First-principles data

Formula	Case	Theory	Remark	¹⁷O isotropic hfcc [MHz]	Principal ¹⁷O HFCC (smallest in magnitude) [MHz]	Intermediate-magnitude ¹⁷O A-tensor principal component [MHz]	¹⁷O hyperfine coupling Azz (largest-magnitude principal value) [MHz]
low-density amorphous structure of InGaZnO₄ at 4.75 grams per cubic centimetre	O atom (neighbours Zn at 1.85 Å (which has 3 O), Zn at 1.91 Å (4 O), In at 2.17 Å (5 O); 2.7 Å from the defect) with the most spin in its sphere at interstitial H (charge 0; as H on metal; nearest metals Zn at 1.7 Å, Ga at 2.0 Å, Zn at 3.3 Å, Zn at 3.7 Å and In at 3.7 Å)	DFT-r2SCAN	a learned potential made the glass; the structure isn't a minimum in HSE06; this form is never the stable one in HSE06	-37.0	5.0	5.0	-120